DFT results

We ran r2SCAN on ReCo2Ge [Fm-3m] (on the lattice of MnCo2Ge) and found that its electronic density of states near the Fermi level (within about 0.2 eV) is 0.525 states/eV per atom, its average Fermi velocity is 3.914 10⁵ m/s, its spin polarization P close to the Fermi level is 7.59 % and its largest single-site spin moment (m_max) is 1.620 Bohr magnetons.

We ran PBEsol on Co2Np [Fd-3m, No. 227] (+1.5% biaxial strain in the (001) plane) and found that its magnetic moment is 0.0 μB per atom.

When LiAlTiSe4 [I-4] is calculated with PBEsol, the lowest zone-centre optic mode frequency (negative when imaginary) is 54.66 cm^-1, the strong optical absorption onset E_onset at 10 μm⁻¹ is 1.935 eV, the optical reflectivity at a wavelength of 589 nm is 33.14 %, the n(589 nm) is 3.503, the absorption index k at 589 nm is 0.824 and the n(193 nm) is 1.907.

We ran HSE06 on Al3BN2P2 [P3m1, No. 156] and found that its calculated energy band gap is 0.0 eV.

When CdSiSe [P3m1, No. 156] (at 1 GPa) is calculated with WC, the electronic density of states near the Fermi level (within about 0.2 eV) is 0.341 states/eV per atom and the average Fermi velocity is 7.973 10⁵ m/s.

When Al3Lu2P3S3 [Pmm2, No. 25] is calculated with AM05, the hole effective mass (harmonic mean over directions) is 1.309 m_e.

When Co2FeTi2 [Immm, No. 71] (-1% uniaxial strain along [001]) is calculated with PBEsol, the calculated energy band gap is 0.0 eV.

We ran r2SCAN on Ag3AuZn [Cm, No. 8] and found that its formation energy from the elements is -0.1 eV per atom.

When cooperite (PtS) (+1.5% biaxial strain in the (001) plane, other dimensions held) is calculated with LDA (remark: without LO-TO splitting), the highest phonon wavenumber at q = 0 (without LO–TO splitting) is 475 cm^-1.

When ZnBeTe2 [Pm, No. 6] (Pm order with 58% unlike pairs) is calculated with PBEsol (remark: doubtful), the effective mass of electrons is 0.38 m_e.

When GaNaTe2 [R-3m, No. 166] (on the lattice of NaScTe2) is calculated with r2SCAN, the optical reflectivity at a wavelength of 589 nm is 36.93 %, the n(589 nm) is 3.718, the absorption index k at 589 nm is 1.149, the n(193 nm) is 1.249 and the absorption index k at 193 nm is 2.080.

We ran EAM (force field) on Ni7Ta [P-6m2, No. 187] and found that its elastic stiffness constant C44 is 60.86 GPa, its isotropic Poisson ratio (VRH) is 0.311, its aggregate compressional wave velocity VP is 5.200 km/s, its vt (polycrystal) is 2.723 km/s and its elastic Debye temperature θD is 401.6 K.